Relaxed structures from a DFT study of H on N's site at the threading edge (a-type) dislocation in AlN (P63mc)

They can include metastable forms and reference structures, such as a clean host or a free molecule. Learned potentials proposed many of the starting structures, and made any amorphous part.

The defect in the dipole's cell (Al340HN339, charge +1, net moment 1 μB), relaxed in r2SCAN:
680
Lattice="26.4386 0 -0.0002 1.6211 26.9622 -0.0001 0 0 9.9566" pbc="T T T"
Al 23.204 19.113 0.002
Al 18.092 19.251 0.012
Al 26.217 19.401 0.003
Al 20.499 21.767 0.023
Al 24.318 22.028 0.031
Al 22.247 24.456 -0.001
N 6.073 8.885 1.839
N 8.924 9.115 1.819
N 7.422 11.684 1.85
N 18.996 0.137 1.902
N 15.725 0.239 1.902
N 22.251 0.159 1.904
N 25.558 0.303 1.898
N 12.4 0.435 1.897
N 2.438 0.475 1.897
N 5.761 0.644 1.9
N 9.065 0.68 1.904
N 17.413 2.839 1.897
N 20.625 2.801 1.895
N 23.851 2.851 1.896
N 0.683 2.984 1.895
N 14.164 2.963 1.9
N 3.994 3.162 1.897
N 10.838 3.18 1.892
N 7.372 3.377 1.908
N 19.069 5.49 1.89
N 22.217 5.486 1.889
N 15.929 5.576 1.891
N 25.384 5.563 1.891
N 2.144 5.72 1.894
N 12.78 5.739 1.883
N 5.375 5.956 1.899
N 8.541 6.448 1.886
N 17.61 8.237 1.883
N 20.65 8.175 1.881
N 23.699 8.215 1.881
N 14.603 8.385 1.884
N 26.723 8.352 1.88
N 3.245 8.568 1.873
N 11.649 8.569 1.877
N 19.164 10.909 1.875
N 22.147 10.889 1.873
N 25.114 11.013 1.875
N 16.211 11.061 1.878
N 1.601 11.233 1.875
N 13.288 11.267 1.878
N 4.497 11.488 1.864
N 10.444 11.598 1.859
N 20.656 13.567 1.862
N 17.734 13.721 1.873
N 23.591 13.658 1.867
N 26.494 13.906 1.875
N 14.83 13.961 1.88
N 2.974 14.131 1.873
N 11.932 14.207 1.872
N 5.926 14.305 1.867
N 8.942 14.324 1.867
N 19.241 16.347 1.871
N 22.085 16.279 1.864
N 16.376 16.642 1.88
N 24.942 16.568 1.863
N 1.434 16.786 1.878
N 4.408 16.947 1.876
N 13.449 16.855 1.878
N 7.432 17.013 1.874
N 10.459 16.982 1.875
N 23.187 19.197 1.866
N 18.111 19.27 1.896
N 26.204 19.421 1.883
N 15.09 19.495 1.879
N 2.802 19.571 1.884
N 12.048 19.627 1.881
N 5.881 19.667 1.883
N 8.971 19.687 1.882
N 20.559 21.661 1.943
N 24.149 21.913 1.873
N 17.075 21.996 1.882
N 27.433 22.114 1.895
N 13.804 22.21 1.891
N 4.219 22.259 1.892
N 7.417 22.337 1.891
N 10.602 22.32 1.89
N 22.258 24.405 1.92
N 18.939 24.462 1.911
N 25.611 24.592 1.901
N 15.587 24.7 1.898
N 2.49 24.776 1.898
N 5.776 24.926 1.896
N 12.281 24.91 1.897
N 9.033 24.99 1.897
H 20.668 18.726 2.019
Al 15.768 2.047 2.478
Al 19.011 1.951 2.478
Al 22.244 1.972 2.478
Al 25.515 2.1 2.478
Al 12.478 2.216 2.483
Al 2.377 2.268 2.476
Al 5.718 2.455 2.474
Al 9.069 2.511 2.477
Al 17.478 4.641 2.479
Al 20.64 4.603 2.478
Al 23.817 4.65 2.477
Al 0.585 4.776 2.477
Al 14.324 4.76 2.484
Al 3.827 4.954 2.474
Al 7.163 5.208 2.469
Al 19.112 7.285 2.479
Al 22.187 7.28 2.478
Al 16.058 7.374 2.482
Al 25.257 7.358 2.479
Al 1.852 7.509 2.48
Al 13.046 7.531 2.49
Al 4.806 7.719 2.476
Al 10.047 7.815 2.489
Al 7.575 8.058 2.452
Al 17.645 10.025 2.479
Al 20.651 9.96 2.478
Al 23.666 10.001 2.477
Al 26.646 10.146 2.477
Al 14.682 10.183 2.479
Al 3.139 10.364 2.473
Al 11.745 10.396 2.471
Al 6.023 10.641 2.468
Al 8.909 10.8 2.466
Al 19.155 12.679 2.478
Al 22.147 12.658 2.476
Al 16.211 12.849 2.477
Al 25.113 12.795 2.475
Al 1.588 13.029 2.473
Al 13.298 13.074 2.474
Al 4.501 13.264 2.473
Al 7.436 13.427 2.474
Al 10.409 13.352 2.476
Al 20.644 15.306 2.474
Al 23.605 15.42 2.467
Al 17.716 15.489 2.475
Al 26.481 15.699 2.474
Al 14.837 15.762 2.478
Al 2.971 15.916 2.476
Al 11.918 15.984 2.477
Al 5.936 16.073 2.476
Al 8.938 16.094 2.475
Al 22.03 17.966 2.548
Al 16.484 18.437 2.47
Al 24.817 18.351 2.458
Al 1.343 18.57 2.479
Al 13.522 18.642 2.475
Al 4.37 18.726 2.476
Al 7.431 18.792 2.475
Al 10.491 18.763 2.474
Al 22.608 20.92 2.512
Al 18.628 21.018 2.48
Al 25.893 21.174 2.498
Al 2.658 21.348 2.478
Al 15.359 21.269 2.467
Al 12.166 21.411 2.471
Al 5.84 21.451 2.474
Al 9.003 21.472 2.473
Al 20.582 23.531 2.483
Al 23.989 23.713 2.491
Al 17.196 23.789 2.471
Al 27.325 23.898 2.481
Al 4.17 24.047 2.476
Al 13.883 24.002 2.472
Al 7.416 24.13 2.474
Al 10.636 24.114 2.474
Al 22.241 26.245 2.482
Al 18.965 26.294 2.477
Al 25.559 26.395 2.481
Al 15.642 26.498 2.476
Al 2.44 26.566 2.477
Al 5.752 26.724 2.474
Al 12.306 26.715 2.474
Al 9.038 26.798 2.473
Al 11.306 4.831 2.577
Al 19.273 18.039 2.561
N 7.527 8.025 4.314
N 6.021 10.624 4.342
N 8.901 10.778 4.321
N 7.439 13.412 4.347
N 20.638 15.302 4.34
N 23.619 15.404 4.34
N 24.872 18.308 4.335
N 19.012 1.964 4.387
N 22.245 1.984 4.386
N 15.765 2.07 4.387
N 25.514 2.122 4.384
N 2.374 2.293 4.385
N 12.465 2.257 4.389
N 5.718 2.482 4.392
N 9.073 2.542 4.398
N 17.48 4.648 4.38
N 20.641 4.61 4.379
N 23.815 4.66 4.378
N 0.578 4.789 4.378
N 14.316 4.775 4.381
N 11.175 4.945 4.356
N 3.813 4.965 4.38
N 7.147 5.212 4.389
N 19.113 7.282 4.372
N 22.185 7.279 4.37
N 16.062 7.365 4.372
N 25.25 7.354 4.369
N 1.833 7.495 4.365
N 13.061 7.513 4.368
N 4.769 7.692 4.357
N 10.08 7.728 4.364
N 17.638 10.013 4.367
N 20.65 9.954 4.365
N 23.669 9.993 4.364
N 26.652 10.129 4.364
N 14.674 10.163 4.367
N 3.144 10.342 4.362
N 11.738 10.365 4.368
N 19.146 12.669 4.361
N 22.15 12.652 4.359
N 16.195 12.828 4.364
N 25.128 12.777 4.359
N 1.604 13.006 4.364
N 13.282 13.05 4.368
N 4.513 13.247 4.357
N 10.394 13.332 4.353
N 17.702 15.474 4.356
N 14.823 15.738 4.371
N 26.5 15.671 4.365
N 2.983 15.9 4.365
N 11.906 15.967 4.363
N 5.942 16.063 4.36
N 8.934 16.084 4.36
N 22.043 17.994 4.392
N 19.276 18.073 4.409
N 16.456 18.414 4.355
N 1.358 18.56 4.371
N 13.509 18.63 4.369
N 4.375 18.724 4.371
N 7.431 18.791 4.369
N 10.487 18.759 4.369
N 22.774 20.874 4.374
N 18.523 21.046 4.391
N 25.891 21.189 4.41
N 15.345 21.275 4.387
N 2.652 21.361 4.388
N 12.165 21.418 4.381
N 5.837 21.462 4.381
N 9.003 21.481 4.379
N 20.558 23.541 4.4
N 23.994 23.72 4.403
N 17.183 23.827 4.389
N 27.319 23.921 4.392
N 13.88 24.026 4.387
N 4.167 24.07 4.387
N 7.416 24.149 4.384
N 10.636 24.132 4.384
N 22.241 26.249 4.397
N 18.96 26.317 4.392
N 25.56 26.416 4.391
N 15.635 26.533 4.388
N 2.438 26.594 4.387
N 12.303 26.744 4.39
N 5.754 26.75 4.388
N 9.038 26.821 4.389
Al 10.836 3.242 4.95
Al 12.754 5.739 4.944
Al 5.35 5.965 4.943
Al 8.504 6.518 4.927
Al 6.066 8.862 4.949
Al 8.905 9.065 4.936
Al 22.101 16.222 4.949
Al 23.356 19.176 4.941
Al 18.992 0.162 4.967
Al 22.253 0.186 4.965
Al 15.715 0.273 4.963
Al 25.563 0.337 4.966
Al 2.441 0.508 4.965
Al 12.392 0.475 4.962
Al 5.761 0.672 4.962
Al 9.06 0.704 4.961
Al 20.627 2.819 4.964
Al 17.413 2.858 4.963
Al 23.853 2.873 4.962
Al 0.683 3.009 4.961
Al 14.161 2.988 4.957
Al 3.99 3.187 4.958
Al 7.365 3.401 4.956
Al 19.071 5.496 4.963
Al 22.216 5.494 4.962
Al 15.93 5.58 4.961
Al 25.381 5.573 4.959
Al 2.132 5.727 4.954
Al 17.608 8.228 4.966
Al 20.65 8.171 4.965
Al 23.7 8.209 4.964
Al 26.722 8.34 4.963
Al 14.601 8.371 4.967
Al 3.238 8.547 4.962
Al 11.635 8.537 4.96
Al 19.157 10.893 4.968
Al 22.151 10.876 4.967
Al 16.196 11.038 4.967
Al 25.126 10.992 4.964
Al 1.616 11.207 4.963
Al 13.271 11.24 4.964
Al 4.509 11.466 4.959
Al 10.419 11.564 4.96
Al 7.427 11.657 4.956
Al 20.652 13.548 4.971
Al 23.609 13.632 4.963
Al 17.711 13.691 4.969
Al 14.807 13.93 4.965
Al 26.518 13.872 4.963
Al 2.994 14.107 4.963
Al 11.908 14.179 4.965
Al 5.938 14.286 4.962
Al 8.935 14.307 4.961
Al 19.22 16.294 4.975
Al 24.97 16.528 4.965
Al 16.351 16.611 4.968
Al 1.454 16.761 4.967
Al 13.429 16.832 4.968
Al 4.421 16.932 4.967
Al 7.433 17.004 4.965
Al 10.45 16.969 4.966
Al 17.989 19.279 4.962
Al 26.235 19.394 4.971
Al 15.061 19.481 4.969
Al 2.815 19.566 4.972
Al 12.037 19.623 4.968
Al 5.886 19.668 4.968
Al 8.969 19.687 4.967
Al 20.337 21.708 4.985
Al 24.175 21.932 5
Al 17.008 22.048 4.977
Al 27.449 22.138 4.98
Al 13.786 22.23 4.968
Al 4.226 22.277 4.971
Al 10.598 22.334 4.966
Al 7.419 22.351 4.967
Al 22.247 24.425 4.969
Al 18.914 24.508 4.965
Al 25.618 24.629 4.974
Al 15.571 24.744 4.966
Al 2.496 24.809 4.97
Al 12.272 24.936 4.964
Al 5.78 24.951 4.966
Al 9.032 25.011 4.964
Al 20.694 18.985 5.166
N 6.073 8.885 6.817
N 8.923 9.115 6.797
N 4.497 11.487 6.842
N 10.444 11.598 6.838
N 7.422 11.683 6.828
N 20.654 13.557 6.844
N 23.605 13.632 6.842
N 5.926 14.304 6.845
N 8.941 14.324 6.845
N 22.113 16.174 6.793
N 19.221 16.289 6.834
N 23.352 19.187 6.811
N 17.988 19.287 6.838
N 18.993 0.143 6.881
N 15.72 0.247 6.879
N 22.25 0.162 6.88
N 25.556 0.302 6.877
N 12.398 0.438 6.876
N 2.437 0.474 6.876
N 5.76 0.644 6.878
N 9.064 0.68 6.883
N 17.412 2.841 6.875
N 20.625 2.803 6.874
N 23.851 2.851 6.874
N 0.683 2.983 6.873
N 14.162 2.966 6.878
N 3.994 3.161 6.876
N 10.837 3.181 6.87
N 7.371 3.378 6.886
N 19.069 5.49 6.868
N 22.217 5.485 6.867
N 15.929 5.577 6.869
N 25.385 5.562 6.869
N 2.144 5.719 6.872
N 12.778 5.74 6.861
N 5.375 5.955 6.878
N 8.542 6.448 6.864
N 17.609 8.235 6.861
N 20.65 8.174 6.859
N 23.7 8.213 6.859
N 26.725 8.349 6.857
N 14.602 8.383 6.862
N 3.245 8.567 6.851
N 11.649 8.569 6.855
N 19.163 10.904 6.852
N 22.148 10.884 6.85
N 25.118 11.004 6.851
N 16.208 11.056 6.857
N 1.603 11.231 6.854
N 13.287 11.266 6.857
N 17.724 13.708 6.853
N 26.499 13.901 6.855
N 14.827 13.959 6.858
N 2.977 14.13 6.851
N 11.93 14.206 6.85
N 16.37 16.642 6.865
N 24.949 16.563 6.863
N 1.442 16.784 6.856
N 4.412 16.947 6.854
N 13.443 16.855 6.856
N 7.432 17.013 6.853
N 10.457 16.982 6.854
N 26.249 19.416 6.859
N 15.054 19.496 6.859
N 2.817 19.572 6.862
N 12.036 19.628 6.86
N 5.884 19.668 6.861
N 8.968 19.688 6.86
N 20.477 21.76 6.879
N 24.085 21.893 6.93
N 17.056 22.011 6.888
N 27.424 22.115 6.882
N 13.797 22.213 6.873
N 4.218 22.26 6.872
N 7.416 22.338 6.869
N 10.6 22.322 6.87
N 22.247 24.419 6.892
N 18.923 24.489 6.886
N 25.601 24.586 6.887
N 15.583 24.707 6.879
N 2.488 24.775 6.878
N 5.775 24.926 6.875
N 12.279 24.912 6.876
N 9.032 24.991 6.875
N 20.724 18.914 7.047
Al 22.406 20.837 7.314
Al 7.163 5.208 7.447
Al 7.575 8.058 7.43
Al 11.744 10.396 7.449
Al 6.023 10.64 7.446
Al 8.909 10.8 7.444
Al 22.197 17.876 7.369
Al 19.18 18.017 7.419
Al 18.634 21.012 7.42
Al 25.854 21.172 7.432
Al 15.353 21.268 7.449
Al 20.564 23.57 7.448
Al 23.966 23.695 7.447
Al 19.011 1.955 7.455
Al 22.245 1.973 7.455
Al 15.765 2.052 7.456
Al 25.515 2.099 7.455
Al 12.477 2.218 7.462
Al 2.377 2.267 7.454
Al 5.718 2.455 7.452
Al 9.069 2.511 7.456
Al 17.477 4.642 7.457
Al 20.64 4.603 7.456
Al 23.818 4.65 7.455
Al 0.585 4.776 7.455
Al 14.323 4.761 7.463
Al 3.827 4.953 7.452
Al 19.111 7.284 7.458
Al 22.187 7.279 7.457
Al 16.057 7.374 7.461
Al 25.258 7.357 7.457
Al 1.853 7.507 7.458
Al 13.045 7.531 7.468
Al 4.806 7.719 7.454
Al 10.047 7.815 7.467
Al 17.643 10.023 7.458
Al 20.651 9.957 7.456
Al 23.667 9.998 7.455
Al 26.649 10.141 7.455
Al 14.679 10.181 7.458
Al 3.14 10.363 7.451
Al 19.153 12.673 7.457
Al 22.149 12.652 7.453
Al 16.205 12.842 7.458
Al 25.122 12.781 7.454
Al 1.592 13.027 7.453
Al 13.296 13.073 7.452
Al 4.503 13.263 7.451
Al 7.436 13.426 7.452
Al 10.408 13.352 7.454
Al 20.647 15.3 7.462
Al 23.623 15.382 7.458
Al 17.704 15.472 7.466
Al 26.493 15.694 7.453
Al 14.831 15.76 7.455
Al 2.976 15.915 7.454
Al 11.914 15.983 7.455
Al 5.938 16.072 7.454
Al 8.937 16.093 7.454
Al 16.445 18.445 7.466
Al 24.872 18.362 7.465
Al 1.364 18.571 7.457
Al 13.504 18.641 7.456
Al 4.378 18.727 7.455
Al 7.431 18.792 7.454
Al 10.485 18.763 7.454
Al 2.652 21.349 7.451
Al 12.163 21.411 7.451
Al 5.839 21.452 7.452
Al 9.001 21.473 7.452
Al 17.195 23.801 7.453
Al 27.318 23.897 7.454
Al 4.168 24.047 7.454
Al 13.881 24.004 7.452
Al 7.415 24.131 7.453
Al 10.636 24.115 7.452
Al 18.958 26.308 7.454
Al 22.242 26.251 7.453
Al 25.555 26.391 7.452
Al 15.64 26.502 7.455
Al 2.438 26.565 7.455
Al 5.752 26.724 7.452
Al 12.305 26.717 7.453
Al 9.037 26.798 7.452
Al 11.304 4.832 7.556
Al 20.808 19.137 8.968
N 22.102 17.888 9.235
N 11.177 4.944 9.335
N 19.112 7.283 9.35
N 22.185 7.279 9.349
N 25.251 7.354 9.347
N 1.833 7.496 9.343
N 13.062 7.514 9.347
N 4.769 7.692 9.335
N 10.08 7.728 9.342
N 7.527 8.025 9.292
N 17.638 10.014 9.345
N 20.649 9.953 9.344
N 23.669 9.992 9.343
N 26.653 10.129 9.343
N 14.676 10.166 9.346
N 3.143 10.344 9.34
N 11.739 10.366 9.347
N 6.021 10.625 9.32
N 8.902 10.779 9.299
N 22.151 12.647 9.336
N 19.146 12.668 9.339
N 16.202 12.837 9.345
N 25.129 12.773 9.34
N 1.602 13.01 9.343
N 13.285 13.052 9.347
N 4.512 13.248 9.335
N 10.395 13.333 9.331
N 7.439 13.412 9.326
N 20.642 15.3 9.335
N 23.616 15.388 9.338
N 17.73 15.497 9.348
N 14.834 15.742 9.348
N 26.493 15.683 9.342
N 2.98 15.903 9.344
N 11.911 15.969 9.343
N 5.942 16.063 9.339
N 8.936 16.085 9.339
N 19.324 18.101 9.304
N 7.432 18.792 9.349
N 10.493 18.759 9.349
N 22.038 20.655 9.271
N 19.012 1.968 9.365
N 22.246 1.99 9.364
N 15.765 2.07 9.366
N 25.515 2.125 9.361
N 2.374 2.294 9.363
N 12.467 2.254 9.368
N 5.719 2.482 9.37
N 9.073 2.541 9.377
N 17.479 4.649 9.358
N 20.641 4.612 9.357
N 23.816 4.662 9.357
N 0.578 4.79 9.356
N 14.316 4.775 9.359
N 3.814 4.965 9.359
N 7.148 5.212 9.367
N 16.062 7.366 9.35
N 16.503 18.428 9.365
N 24.822 18.361 9.362
N 1.342 18.566 9.355
N 13.527 18.632 9.352
N 4.371 18.724 9.351
N 18.706 20.996 9.368
N 25.87 21.186 9.362
N 15.383 21.271 9.365
N 2.647 21.358 9.363
N 12.177 21.417 9.36
N 5.837 21.462 9.359
N 9.006 21.481 9.357
N 20.581 23.582 9.391
N 23.976 23.726 9.372
N 17.209 23.813 9.369
N 27.315 23.922 9.37
N 13.887 24.022 9.366
N 4.166 24.069 9.365
N 7.417 24.148 9.363
N 10.638 24.13 9.362
N 18.961 26.322 9.373
N 22.248 26.264 9.374
N 25.558 26.425 9.365
N 15.641 26.526 9.368
N 2.438 26.594 9.365
N 5.754 26.75 9.366
N 12.305 26.742 9.369
N 9.039 26.82 9.367
Al 18.993 0.169 9.944
Al 22.254 0.197 9.945
Al 15.717 0.274 9.943
Al 25.566 0.343 9.943
Al 2.442 0.509 9.943
Al 12.395 0.471 9.94
Al 5.762 0.671 9.94
Al 9.061 0.702 9.939
Al 20.627 2.822 9.943
Al 17.413 2.859 9.942
Al 23.854 2.876 9.941
Al 0.684 3.011 9.939
Al 14.161 2.988 9.935
Al 3.99 3.188 9.937
Al 10.837 3.241 9.928
Al 7.366 3.401 9.934
Al 19.071 5.497 9.942
Al 22.217 5.495 9.941
Al 15.93 5.581 9.939
Al 25.381 5.574 9.938
Al 2.133 5.728 9.932
Al 12.755 5.739 9.922
Al 5.35 5.965 9.921
Al 8.503 6.518 9.905
Al 17.607 8.229 9.945
Al 20.649 8.171 9.944
Al 23.7 8.209 9.943
Al 26.723 8.34 9.942
Al 14.601 8.373 9.945
Al 3.237 8.548 9.94
Al 11.635 8.538 9.938
Al 6.066 8.862 9.928
Al 8.905 9.065 9.914
Al 19.157 10.893 9.946
Al 22.15 10.874 9.945
Al 16.199 11.043 9.945
Al 25.127 10.991 9.944
Al 1.615 11.209 9.941
Al 13.272 11.241 9.942
Al 4.509 11.466 9.938
Al 10.42 11.564 9.939
Al 7.427 11.658 9.934
Al 20.652 13.546 9.945
Al 23.609 13.625 9.946
Al 17.722 13.706 9.946
Al 14.81 13.933 9.945
Al 26.514 13.878 9.941
Al 2.993 14.108 9.942
Al 11.91 14.18 9.944
Al 5.938 14.286 9.94
Al 8.936 14.308 9.939
Al 22.098 16.228 9.946
Al 19.257 16.356 9.947
Al 24.956 16.538 9.934
Al 16.364 16.615 9.946
Al 1.449 16.763 9.948
Al 13.436 16.833 9.947
Al 4.419 16.932 9.946
Al 7.434 17.003 9.943
Al 10.454 16.969 9.944
Al 15.089 19.483 9.95
Al 12.048 19.622 9.947
Al 5.885 19.667 9.947
Al 8.972 19.687 9.946
Al 17.076 22.022 9.934
Al 13.805 22.225 9.944
Al 4.225 22.276 9.948
Al 7.42 22.35 9.945
Al 10.603 22.332 9.944
Al 18.926 24.514 9.948
Al 15.583 24.732 9.944
Al 25.632 24.654 9.949
Al 2.499 24.811 9.948
Al 12.276 24.933 9.943
Al 5.78 24.951 9.944
Al 9.033 25.01 9.942
Al 2.809 19.565 9.952
Al 27.458 22.141 9.952
